DFT results

At the optB86b-vdW level, a (001) slab of ordered Si₀.₅Ge₀.₅ (space group P4₁22) (9.7-Å-thick slab passivated with hydrogen) shows an ionization potential (IP) of 5.00 eV.